| crystal | case | functional | remark | result |
|---|---|---|---|---|
| an extra Re atom in amorphous Ta50Si20N30 | relaxed from the largest voids, mean over sites | PBEsol on r2SCAN geometries | the same calculation in r2SCAN missed its lab check; a learned potential made the glass; an estimate, as the glass settled further at some sites; single hops understate the barrier to diffusion | dissolution energy at the saddle point of the lowest-barrier hop, relative to bulk Re 2.08 eV |
| In interstitial in a-TiB2 | inserted into the largest voids, then relaxed, average over sites | RPBE on r2SCAN geometries | the same calculation in r2SCAN missed its lab check; a learned potential made the glass; an estimate, as the glass settled further at some sites; some hops end in hardly any well; the glass settled further at some sites; single hops understate the barrier to diffusion | dissolution energy at the saddle point of the lowest-barrier hop, relative to bulk In 4.59 eV |
| Be interstitial in a-Ta50C25N25 | inserted into the largest voids, then relaxed, average over sites | r²SCAN | this method missed its lab check; a learned potential made the glass; the glass settled further at some sites; an estimate, as the glass settled further at some sites; single hops understate the barrier to diffusion | dissolution energy at the saddle point of the lowest-barrier hop, relative to bulk Be 1.09 eV |
| an extra Mg atom in amorphous Ni60Nb40 | relaxed from the largest voids, mean over sites | PBEsol on r2SCAN geometries | not checked against measurements; a learned potential made the glass; other atoms move most in some hops | dissolution energy at the saddle point of the lowest-barrier hop, relative to bulk Mg 2.78 eV |